formula	theory	remark	harmonic free energy of adsorption at 10 Pa (200 °C) [eV]	harmonic free energy of adsorption at 10 Pa (300 °C) [eV]	harmonic free energy of adsorption at 10 Pa (400 °C) [eV]
I2 adsorbate on γ-phase TiAl(110) with Al termination	RPBE//rev-vdW-DF2	the same calculation in rev-vdW-DF2 missed its lab check on binding energies	0.25	0.48	0.71